r²SCAN+rVV10 with HSE06 band edges predicts that Al(001) on Mg-ended KMgF3(001) (cubic perovskite structure) has a φBn of 3.84 eV.

r²SCAN with hybrid band edges predicts that a-Ti0.9B0.1O1.19N0.51/GaN (remark: a learned potential made the glass; this method failed a lab check: barrier for electrons) has a conduction band offset (CBO, Ti0.9B0.1O1.19N0.51 relative to GaN) of 0.261 eV.